GGA-PBEsol run on Ga3 Zr5 in I4/mcm, (101) facet, 7.2 Å thick film finished: electronic density of states near the Fermi level (within about 0.2 eV) = 1.280 states/eV per atom
MS-PBEl run on Ca3 Cu1 Ni1 in P2_1/m (remark: doubtful: it includes the strain energy of another functional's geometry) finished: E_form = 0.02 eV/atom
GGA-PBEsol run on Al4 As1 Cs4 Te7 in P1, intermediate pair finished: cell spin magnetic moment = 2 Bohr magnetons, maximum local spin moment = 0.352 Bohr magnetons, pair association energy (negative favors association) = 0.031 eV
HSE run on Mo2 Nb1 Se8 W1 in Imm2, neutral V_Se defect (site 3 of 4), supercell size: 24 atoms, reference: pure elements (remark: doubtful: it includes the strain energy of another functional's geometry) finished: ΔE_f = 3.35 eV
HISS run on Fe8 Sn1 in I4/mmm finished: theoretical VBM–CBM gap = 0.00 eV
GGA-PBEsol run on Co3 Mn4 Ni1 in P4/mmm, neutral Ni_Mn defect (next to 4 Co and 4 Ni), 32-site supercell finished: electronic density of states near the Fermi level (within about 0.4 eV) = 1.001 states/eV per atom, spin polarization ratio near the Fermi energy = 40.52 %, cell spin magnetic moment = 61.51 Bohr magnetons, maximum local spin moment = 3.087 Bohr magnetons
DFT-LDA run on S4 Sb6 Se2 Te3, neutral S_Se defect (3-fold site) in a sheet, 30-site supercell (remark: doubtful) finished: EA = 4.67 eV
DFT-LDA run on famatinite Cu3SbS4 in I-42m, Ta_Cu defect (site 1 of 2), substituted fraction x = 1/12 finished: electronic density of states near the Fermi level (within about 0.4 eV) = 0.275 states/eV per atom
DD-RSH-CAM run on Cd2 S1 Se1 in I2_12_12_1, neutral V_Se defect (site 2 of 2), 32-site supercell finished: theoretical largest energy gap near the Fermi level = 2.236 eV, theoretical HOMO-LUMO energy gap ΔE_HL = 2.236 eV
DFT-LDA run on Hf1 Pd1 Zn4 in P6/mmm, neutral N_i defect, 36-site supercell finished: electronic density of states near the Fermi level (within about 0.4 eV) = 0.336 states/eV per atom
r2SCAN+SOC run on Cu1 Sc1 Se2 in C2/m, (001) facet, 11.7 Å thick film (remark: doubtful: it includes the strain energy of another functional's geometry) finished: specific surface energy = 0.27 J/m²
r²SCAN run on C1 Ge8 Sn1 in R3m, (11-20) facet, 3.9 Å thick film finished: specific surface energy = 0.62 J/m²
HSE run on RbKCd2As2 in P4mm, neutral Rb-on-K antisite, 24-atom cell, from the pure elements (remark: doubtful: it includes the strain energy of another functional's geometry) finished: ΔE_f = 0.07 eV
GGA-PBEsol run on Al3 Co1 Nb2 in P6_3/mmc, (10-10) facet, 13.3 Å thick film finished: work function Φ = 4.02 eV
MEAM (force field) run on Co1 Fe1 Mn2 in I4/mmm finished: C44 = 74.51 GPa, Poisson's ratio from the Hill-averaged bulk and shear moduli = 0.357, polycrystalline longitudinal sound velocity = 5.519 km s⁻¹, transverse sound velocity v_t of the polycrystalline aggregate = 2.606 km s⁻¹, Debye temperature (elastic) = 384.1 K
AM05 run on BeCdHgS3 in P3m1, neutral Hg vacancy, 24-atom cell, from the pure elements (remark: doubtful: it includes the strain energy of another functional's geometry) finished: ΔE_f = 2.19 eV